| formula | symmetry | method | magnetization M [Bohr magnetons per atom] |
|---|---|---|---|
| CAsON2S2F5 | P21/c | r2SCAN meta-GGA | 0.00 |
| PbY2F8 | C2/m | r2SCAN meta-GGA | 0.00 |
| BiAg3Te4 | I-42m | r²SCAN+rVV10 | 0.00 |
| FeMnP2 | Pmc21 | r2SCAN meta-GGA | 0.00 |